Computed values

Task: estimate the r²SCAN+rVV10 result for MgHg4Te5 (space group I-4m2, No. 119).
Answer: computed band gap 0.09 eV

Q: What does G0W0 with spin-orbit coupling give for tetragonal barium tetrafluorostannate?
A: The computed band gap is 6.02 eV.

Task: estimate the HSE06 hybrid DFT result for SrSi2O5 (space group Cmce, No. 64).
Answer: computed band gap 6.23 eV

Q: What does r²SCANh give for Ca12Bi7GaGe12O48 (space group R-3, No. 148)?
A: The computed band gap is 3.95 eV.

Q: What does HSE06 hybrid DFT give for AcTaO4 (space group Cmc21, No. 36)?
A: The computed band gap is 4.87 eV.

Q: What does GGA-PBEsol give for Sr5Nb5O17 (space group Immm, No. 71)?
A: The computed band gap is 0.00 eV.

Q: What does HSE06 hybrid DFT give for Sc2(SeO3)3 (scandium selenite) (space group P63/m, No. 176)?
A: The computed band gap is 5.78 eV.

Q: What does r²SCAN+rVV10 give for FeSn16(BF4)7F28 (space group Cm, No. 8)?
A: The computed band gap is 1.82 eV.

Task: estimate the r2SCAN meta-GGA result for Mn2Au5 (space group C2/m).
Answer: computed band gap 0.00 eV

Q: What does r2SCAN meta-GGA give for ReCd11As24 (space group C222, No. 21)?
A: The computed band gap is 0.27 eV.

Task: estimate the DD-r²SCANH with spin-orbit coupling result for ZnAlAsSe (space group Pmn21, No. 31).
Answer: computed band gap 2.76 eV

Task: estimate the HSE06 hybrid DFT result for hexagonal Ga2S3 (space group P61).
Answer: computed band gap 2.93 eV
Experimentally, Ga2S3 (Cc) has a band gap of 3.2 eV.

Task: estimate the DD-RSH-CAM with spin-orbit coupling result for Sr4CaO5 (space group I4/m).
Answer: computed band gap 6.49 eV

Q: What does r²SCAN+rVV10 give for SmRh2Zn3 (space group P6/mmm) (remark: 4f levels left out)?
A: The computed band gap is 0.00 eV.

Q: What does r2SCAN meta-GGA give for BaSb2B2O7 (space group R32, No. 155)?
A: The computed band gap is 2.94 eV.

Task: estimate the HSE06+D3 result for BiGaSe3 (space group Pm, No. 6).
Answer: computed band gap 1.86 eV

Q: What does DD-RSH-CAM with spin-orbit coupling give for YAlGeO5 (space group Pbam, No. 55)?
A: The computed band gap is 7.67 eV.

Q: What does HSE06 hybrid DFT give for Sr2HfS4 (space group Pbca, No. 61)?
A: The computed band gap is 2.43 eV.

Q: What does r2SCAN meta-GGA give for Zn3P2S8 (space group C2)?
A: The computed band gap is 1.38 eV.
As measured, Zn3P2S8 (cubic) has a band gap of 3.3 eV.

Task: estimate the HSE06 hybrid DFT result for BaSeO3 (barium selenite) (space group P21/m, No. 11).
Answer: computed band gap 5.12 eV

Q: What does HSE06+D3 give for Bi3ScS6 (space group R-3, No. 148)?
A: The computed band gap is 2.32 eV.

Task: estimate the r2SCAN meta-GGA result for Ni6PtSb (space group Fm-3m, No. 225).
Answer: computed band gap 0.00 eV

Task: estimate the G0W0 with spin-orbit coupling result for SrWN3 (space group C2/c, No. 15).
Answer: computed band gap 2.40 eV

Task: estimate the HSE06 hybrid DFT result for Na3HfNbSi3O12 (space group Cc, No. 9).
Answer: computed band gap 4.74 eV

Q: What does HSE06 hybrid DFT give for Ba2CuScO4 (space group P4/mmm, No. 123)?
A: The computed band gap is 3.45 eV.

Task: estimate the HSE06 hybrid DFT result for calcite-type cadmium carbonate.
Answer: computed band gap 4.83 eV

Task: estimate the r²SCANh result for antifluorite dimagnesium carbide.
Answer: computed band gap 1.58 eV

Task: estimate the r2SCAN meta-GGA result for Pr2CuS (space group Pnma, No. 62) (spin polarisation off) (remark: 4f levels left out).
Answer: computed band gap 0.00 eV

Q: What does PBE0 give for Ba4CaMnSi8B4O28 (space group Fmm2, No. 42)?
A: The computed band gap is 6.04 eV.

Task: estimate the HSE06+D3 result for TmGaS3 (space group P21/m, No. 11) (remark: 4f levels left out).
Answer: computed band gap 2.84 eV

Q: What does HSE06 hybrid DFT give for ordered inverse spinel manganese orthotitanate?
A: The computed band gap is 2.85 eV.

Task: estimate the r²SCAN+rVV10 result for Na2Pb3Br8 (space group R-3m, No. 166).
Answer: computed band gap 3.27 eV